RPBE on rescaled rev-vdW-DF2 geometries run on out-diffusion of oxygen at the (0001) face of ruthenium, oxygen at 1.7 atoms per nm², moving from its lowest energy minimum at depths of 2.15 to 4.3 Å to its lowest at depths up to 2.15 Å finished: Ea (overall, without ZPE) = 1.87 eV
detailed balance with unit sticking on optB88-vdW//rev-vdW-DF2 run on Al(CH3)F2(ads) on IrAl(110) with Al/Ir termination (remark: the same calculation in rev-vdW-DF2 missed its lab check on binding energies) finished: log10 of the thermal desorption rate constant k_des in s⁻¹ at 200 °C = -4.2, log10 of the thermal desorption rate constant k_des in s⁻¹ at 300 °C = -0.4, log10 of the thermal desorption rate constant k_des in s⁻¹ at 400 °C = 2.3
ωB97M-V/C-PCM//B3LYP-D4 run on the aqueous cleavage of the Ti-N bond of Ti(OH)3-NH2 (a cluster model of the oxidised surface of a nitride of Ti) by F⁻, 3 further explicit waters, etchant at 1 mol/L, a path on which the metal first binds the new group (remark: this method missed its lab check; the change with temperature is unreliable; the metal has fewer neighbors than in many solids, so may react far more easily than its film; the metal may hold too few waters; ωB97M-V's barriers on metals are below measured ones) finished: log10 of the reaction rate per bond in 1/s from the Eyring equation at 80 °C with 1 M etchant = 10.0
r2SCAN molecular dynamics run on Cl/TiN(100) at a coverage of 2.8 atoms/nm² on the initially bare surface, recoil ejection of Cl from the surface, outermost Cl atom with 1 Cl-Ti bond to the surface, recoil along the outward surface normal, 0.71 nm² cell, 0 K (remark: not checked against measurements; the fragment may still share charge with the slab where its flight was stopped) finished: outward E_kin of Cl after escape (estimate for 4.378 eV recoil) = 0.16 eV
r2SCAN run on amorphous In-Ga-Zn oxide (In:Ga:Zn = 2:1:2), In atom (bonded to 5 O; 2.51 Å from the defect) at an O vacancy holding two H (charge +2; as one H on metal and a hydroxyl; the missing O was bonded to 2 In and 2 Zn; nearest metals In at 2.2 Å, In at 2.6 Å, Zn at 2.7 Å, Zn at 3.0 Å and In at 3.8 Å) (remark: such values missed their lab check, which had only other elements; a learned potential made the glass; the structure isn't a minimum in HSE06) finished: ¹¹⁵In nuclear quadrupole coupling constant (C_Q) = 206 MHz, electric-field-gradient (EFG) asymmetry η = 0.71
ωB97X-D3(BJ) run on gaseous WMe3⁺, triplet, cation of: trimethyltungsten (remark: a ground state's spin is unsure) finished: E_ZPE = 2.810 eV
PBE0-D3(BJ)//ωB97X-D3(BJ) run on gas-phase dissociative ionization e⁻ + Mo(NtBu)2(NMe2) → Mo(NtBu)2⁺ + NMe2 + 2 e⁻ (remark: not checked against measurements) finished: thermochemical reaction threshold ΔE(0 K) = 9.69 eV
rev-vdW-DF2 run on N substituting for one Al atom at a depth of 2.2 Å in Al/Rh-terminated RhAl(110), N moves off-site on relaxation (remark: this method missed its lab check on pure metals) finished: substitution energy of N for Al (N referenced to gas-phase NH3 minus 3/2 H2, Al to solid Al) = 4.98 eV, energy of the impurity at this site relative to the same kind of site 4.3 Å deep (negative means more stable here) = -0.69 eV
ωB97X-D3(BJ) run on gas-phase abstraction Ru(CH2CHCHCH2)(PhEt) + CH3 → Ru(cyclo[C(CHCH3)CHCHCHCHCH])(CH2CHCHCH2) + CH4, PhEt: ethylbenzene finished: C–H bond distance (reacting bond, first reactant) = 1.10 Å, Mayer bond order of the reacting C-H bond in the first reactant = 0.94, net charge on the Ru atom in reactant 1 by Hirshfeld partitioning = 0.32 e, q_Hirshfeld(C) at the reaction site in the first reactant = -0.07 e
RPBE ΔSCF on r2SCAN+rVV10 geometries run on clean RuAl(110) slab, surface Al atom (bonded to 6 Ru and 3 Al, and to Ta of the adsorbate; 0.1 Å below the adsorbate-free surface's top heavy atom) beside reacted Ta(NMe2)5 (split into C8H24N4Ta (on Al and Ru), C2H5N (on Al and Ru) and H (on Ru)), 1.00 nm⁻² coverage (remark: its lab check passed, but had no case like this; other products may be lower) finished: aluminum 2p3/2 core-electron binding energy shift (ΔCEBE) from the same level in the substrate = 0.11 eV
rev-vdW-DF2 run on elementary step Si(CH3)(OH)* + * → SiCH3* + OH* on W(110) (remark: not checked against measurements) finished: energy of reaction with all species adsorbed separately = -0.72 eV
LDA run on orthorhombic Pca2_1 Hf0.5Zr0.5O2 with Y and Ce on 6.25% and 3.12% of the cation sites and compensating V_O on 1.56% of the O sites, fully relaxed, one Zr15Hf14Y2CeO63 SQS, uniform switching through the tetragonal P4_2/nmc structure (remark: the same calculation in r2SCAN+rVV10 missed its lab check; real films switch at far lower fields) finished: forward intrinsic coercive field (maximum-slope estimate from the switching path) = 8.9 MV/cm, intrinsic coercive field from the maximum slope of the switching path, backward = 6.1 MV/cm
PBEsol run on LuB12 (lutetium dodecaboride) (Fm-3m, no. 225), DFT-r2SCAN optimised crystal structure finished: ρλ at constant λ = 18.4 ×10⁻¹⁶ Ω m²
PBEsol run on rutile TiO2 with 1 Y for Ti and 1 Cl for O in 8 formula units, lowest arrangement found, stress-free, space group Cm, the ideal rutile cell's axes a ≤ b (remark: not checked against measurements; undoped rutile TiO2 comes out much too soft; includes local shifts around the defects) finished: average a-axis polar displacement of titanium atoms = 0.097 Å, average polar displacement of Ti along b = 0.094 Å, average polar displacement of Ti along c = 0.000 Å
PBEsol run on Mo (molybdenum) (Im-3m, no. 229), nitrogen interstitial at a screw dislocation with Burgers vector b = 1/2⟨111⟩, dislocation with b = 1/2⟨111⟩ lying along ⟨111⟩, defect–image distance 8.1 Å along the line (remark: the same calculation in r2SCAN missed its lab check in other metals) finished: defect–dislocation binding energy, positive for attraction = 1.47 eV
PBEsol run on wurtzite ZnO alloyed with Li and B at 8.33% and 8.33% of the cation sites, respectively, cell and ions relaxed to zero stress, one Zn40Li4B4O48 SQS cell, single ferroelectric domain (remark: not checked against measurements) finished: piezoelectric tensor component e33 = 1.34 C/m², piezoelectric tensor component e31 = -0.39 C/m², piezoelectric tensor component e15 = -0.41 C/m², e31,f = -0.99 C/m²
ωB97M(2) with measured sublimation enthalpies and rev-vdW-DF2's formation energy of the solid run on reaction Ti(CH3CH(CH3)O)4(g) + 2 SiH2Cl2(g) → TiSi2(s) + 4 CH3C(CH3)O(g) + 2 H2(g) + 4 HCl(g) (remark: the same calculation in ωB97M-V missed its lab check) finished: ΔH(298 K) of reaction = 7.51 eV
LC-ωPBE-D3(BJ)/SMD//B3LYP-D4 run on aqueous oxidation of the Ge-Ge bond of GeH2(GeH3)-GeH3 (a cluster model of germanium) by H2O2 with F⁻, one-step oxidation mechanism, with 3 additional explicit waters, etchant as a preformed complex at 1 M (remark: this method missed its lab check) finished: ΔG(separated reactants → reactant complex) at 25 °C = 18.7 kJ/mol, Gibbs energy of the transition state relative to the separated reactants (2 Ge-O bonds form, Ge-Ge breaks, O-O breaks and 2 H transfers, 25 °C) = 200.1 kJ/mol, free energy of the product complex with respect to the isolated reactants at 25 °C = -317.2 kJ/mol
PBE0-D3(BJ)//ωB97X-D3(BJ) run on reaction of B(CH3)3 with HCl to form BCl(CH3)2 and CH4 in the gas phase finished: reaction enthalpy ΔHr (298 K) = -97.8 kJ/mol
DD-PBE0 on HSE06 geometries run on zincblende gallium(III) arsenide (F-43m, no. 216), P-on-Ga substitution, charge +1, spin 1/2, about C3v symmetry, nucleus: Ga with 4 As at 2.44 to 2.49 Å, 2.49 Å from the atom with the most spin, mean of 3 alike (remark: rough, as it's sensitive to the k-mesh; the isotropic part lacks core polarization) finished: ⁶⁹Ga isotropic hyperfine coupling = -14.7 MHz, ⁶⁹Ga anisotropic hyperfine parameter b (A∥ = a + 2b) = 0.40 MHz
LDA run on w-GaN with 16.7% Sc on the cation sublattice, ordered as complete columns parallel to c, supercell of Ga40Sc8N48, σij = 0 for all components (remark: the same calculation in r2SCAN+rVV10 missed its lab check) finished: optical dielectric constant normal to the c-axis = 5.92, ε∞,∥ = 6.04
HSE06 ΔSCF on r2SCAN+rVV10 geometries run on bare Si(100), with buckled dimers (p(2×2)), C atom (bonded to 2 H, O and C; C-O 1.50 Å, C-C 1.50 Å) of intact adsorbed Si(OEt)4, coverage 0.85 per nm² (remark: its lab check passed, but had no case like this; at best metastable, as a reacted form is lower; less sure, as electrons probably drifted into a level that the hole pulls down) finished: C 1s binding energy (referenced to the vacuum level of the adsorbate-free surface, calibrated to one measured line) = 292.09 eV
ωB97M-V//ωB97X-D3(BJ) run on gaseous GeCl3Br, name: bromotrichlorogermane (remark: not checked against measurements) finished: adiabatic ionization energy (AIE) = 10.82 eV, vertical electron affinity (VEA) = 0.81 eV, adiabatic EA = 2.07 eV, E(neutral) − E(anion) at the anion's equilibrium geometry = 3.55 eV
rev-vdW-DF2 run on α-cristobalite SiO2(101) with 4.9 NH2 per nm², band of the symmetric N-H stretch of weakly hydrogen-bonded NH2 bonded to Si (the higher in wavenumber of 2 such; 3 modes per cell) at the reacting site before the step N-H* + HfCl4 → N-HfCl3* + HCl, 1.6 nm² cell (remark: not checked against measurements; one of several forms of this termination) finished: IIR per cell (E ⊥ surface) = 0.1 km/mol